Calculated properties

* low-density a-InGaZnO4 model with ρ = 5.24 g·cm⁻³, O atom (bonded to 3 Ga at 1.84 to 1.94 Å), defect-free, quenched sample 2: DFT (r2SCAN) (remark: such values missed their lab check; a learned potential made the glass) oxygen-17 quadrupolar coupling C_Q 4.10 MHz, asymmetry parameter of the nuclear quadrupole interaction 0.76